DFT results

AgCuAl in C2/m was studied in EAM (force field) (remark: doubtful: it relaxed to a cell whose proportions differ from the given one's by over 8%), where its lowest zone-centre optic mode frequency (negative when imaginary) equals 71.54 1/cm.